Simulation summary

PBE run on SnGe5N8 (F-43m), -1.6% uniaxial strain along [001] finished: calculated smallest direct gap = 1.474 eV
HSE06@PBE run on CdBiO₂Cl (P2₁/m), ε_[001] = +1%, uniaxial finished: calculated smallest direct gap = 4.151 eV
PBEsol run on β-SiC finished: calculated smallest direct gap = 4.459 eV; vs measured: smallest direct gap = 6.0 eV (cubic, 300 K)
r²SCAN run on stannite-type Cu₂MgSnSe₄, constrained to the Cu₂CdSnSe₄ lattice finished: calculated smallest direct gap = 0.182 eV
LDA run on Mg3ZnTe4 (Cmmm), +3% uniaxial strain along [001], other dimensions held finished: calculated smallest direct gap = 0.312 eV
PW91 run on ZrSiO₄ (I4₁/amd) finished: calculated smallest direct gap = 4.703 eV
HSE06@PBE run on Ga₅AlAs₆ (C222) finished: calculated smallest direct gap = 1.029 eV
GW (G₀W₀@PBE) run on tausonite (SrTiO₃), ε_biax = +2% in the (110) plane finished: calculated smallest direct gap = 3.331 eV; vs measured: unstrained SrTiO3 (cubic perovskite, Pm-3m): smallest direct gap = 3.75 eV
GLLB-SC run on Hg₃Zn₅S₈ (P3m1), ε_biax = +2% in the (0001) plane finished: calculated smallest direct gap = 1.385 eV
PBE run on RbZn₂BO₃H₂ (R32), constrained to the RbZn₂BO₃F₂ lattice (remark: doubtful: it relaxed to a cell whose proportions differ from the given one's by over 8%) finished: calculated smallest direct gap = 4.130 eV
PBE run on pyrophanite (MnTiO3) (R-3) finished: calculated smallest direct gap = 1.292 eV
PBE run on AuBiSn₂O₆ (Pmm2) (remark: doubtful) finished: calculated smallest direct gap = 0.795 eV